Simulation summary

Ni8Ga2P (Immm) was studied in r2SCAN meta-GGA, where its N(E$_{F}$) equals 0.56 per eV per atom. Within r2SCAN+rVV10, CrTa4Te4 (Pbam) is found to have a N(E$_{F}$) of 0.19 per eV per atom. Within r2SCAN meta-GGA, InGa2 (I4/mmm) is found to have a N(E$_{F}$) of 0.38 per eV per atom. Within r2SCAN meta-GGA, WNiP (P$\bar{6}$2m, no. 189) is found to have a N(E$_{F}$) of 0.80 per eV per atom. LaRuSn2 (P21/m) was studied in r2SCAN meta-GGA, where its N(E$_{F}$) equals 0.34 per eV per atom. LaY$_{2}$Mg (P4mm, no. 99) was studied in r2SCAN meta-GGA, where its N(E$_{F}$) equals 0.79 per eV per atom. Within r2SCAN meta-GGA, Ba$_{5}$Bi$_{3}$O$_{11}$ (Amm2, no. 38) is found to have a N(E$_{F}$) of 0.027 per eV per atom. Within r2SCAN meta-GGA, Ba3Sr2 (R-3m) is found to have a N(E$_{F}$) of 1.13 per eV per atom. Within r2SCAN+U, Cu3ZnFe4O12 (Im-3) is found to have a N(E$_{F}$) of 0.083 per eV per atom. Within r2SCAN meta-GGA, Pd$_{6}$Ge$_{2}$P (P$\bar{6}$2m, no. 189) is found to have a N(E$_{F}$) of 0.17 per eV per atom. Within r2SCAN meta-GGA, CrMn$_{2}$Pd$_{9}$ (P4/mmm, no. 123) is found to have a N(E$_{F}$) of 0.94 per eV per atom. Sr4RhI3 (P2/c) was studied in r2SCAN+rVV10, where its N(E$_{F}$) equals 0.36 per eV per atom. WMnNi6 (P4/mmm) was studied in r2SCAN meta-GGA, where its N(E$_{F}$) equals 0.28 per eV per atom. Within r2SCAN+U, Ba$_{3}$NiO$_{5}$ (I4/mcm, no. 140) is found to have a N(E$_{F}$) of 0.32 per eV per atom. Zr$_{2}$Co (Pnma, no. 62) was studied in r2SCAN meta-GGA, where its N(E$_{F}$) equals 0.77 per eV per atom. YInGe$_{2}$ (P4/mmm, no. 123) was studied in r2SCAN meta-GGA, where its N(E$_{F}$) equals 0.45 per eV per atom. CaAg$_{3}$Al (P6$_{3}$/mmc, no. 194) was studied in r2SCAN meta-GGA, where its N(E$_{F}$) equals 0.41 per eV per atom. Within r2SCAN meta-GGA, Zr$_{6}$BSb$_{2}$ (P$\bar{6}$2m, no. 189) is found to have a N(E$_{F}$) of 0.31 per eV per atom. Within r2SCAN+rVV10, NiMnTe4 (P2/m) is found to have a N(E$_{F}$) of 0.42 per eV per atom. Within r2SCAN meta-GGA, Sr$_{2}$Pt$_{4}$GaAl$_{3}$ (P$\bar{4}$m2, no. 115) is found to have a N(E$_{F}$) of 0.46 per eV per atom. Pd$_{5}$Te (C2/m, no. 12) was studied in r2SCAN meta-GGA, where its N(E$_{F}$) equals 0.52 per eV per atom. Within r2SCAN meta-GGA, MgZrCu$_{3}$ (Cmcm, no. 63) is found to have a N(E$_{F}$) of 0.54 per eV per atom. Hf$_{2}$Ti$_{2}$N$_{3}$ (C2/m, no. 12) was studied in r2SCAN meta-GGA, where its N(E$_{F}$) equals 0.42 per eV per atom. Within r2SCAN+rVV10, Mn$_{2}$RhTe$_{6}$ (P$\bar{3}$1m, no. 162) is found to have a N(E$_{F}$) of 0.25 per eV per atom. LaCoIr$_{2}$Al$_{4}$ (R$\bar{3}$m, no. 166) was studied in r2SCAN meta-GGA, where its N(E$_{F}$) equals 0.36 per eV per atom. BaAg$_{5}$Sn$_{2}$ (Immm, no. 71) was studied in r2SCAN meta-GGA, where its N(E$_{F}$) equals 0.35 per eV per atom. Ru$_{2}$Rh$_{4}$Pt$_{3}$ (C2/m, no. 12) was studied in r2SCAN meta-GGA, where its N(E$_{F}$) equals 0.99 per eV per atom. Within r2SCAN meta-GGA, Sr$_{2}$CaSiO (P4/mmm, no. 123) is found to have a N(E$_{F}$) of 0.009 per eV per atom. Within r2SCAN meta-GGA, Pt$_{2}$Ag$_{7}$Au$_{2}$ (C2/m, no. 12) is found to have a N(E$_{F}$) of 0.29 per eV per atom. Within r2SCAN meta-GGA, B33 HfNi is found to have a N(E$_{F}$) of 0.56 per eV per atom. ReTlOBr4 (C2/m, #12) was studied in r2SCAN+rVV10, where its N(E$_{F}$) equals 0.071 per eV per atom. Within r2SCAN meta-GGA, CaLa$_{14}$Sc (P4/mmm, no. 123) is found to have a N(E$_{F}$) of 1.17 per eV per atom.